First-principles data

CaCdV2O7 [C2] by LDA+U (remark: doubtful: it includes the strain energy of another functional's geometry) => ΔH_mix relative to Ca2V2O7 (C2/m) and Cd2V2O7 (C2/m) 2.187 meV per atom